Computed values

Within HISS, interstitial H near the interface of amorphous Al2O3 on monolayer MoS2 (2.4 Å into the amorphous Al2O3 from interface 1, bonded to 1 O at charge +1, bonded to 1 H at charge -1) (remark: one site in one model; one charge is only metastable; its depth differs with its charge; the same calculation in HSE06 missed its lab check) is found to have a transition level above valence band of monolayer MoS2 (+1/0) of 4.65 eV.

a V_S–H complex near the a-SiO2/1L-MoS2 interface (z = 1.5 Å into the MoS2 monolayer, with z = 0 at interface 1) was studied in HISS (remark: one site in one model; the same calculation in HSE06 missed its lab check), where its transition level above valence band of monolayer MoS2 (+1/0) equals 0.48 eV and its transition level above valence band of monolayer MoS2 (0/-1) equals 1.24 eV.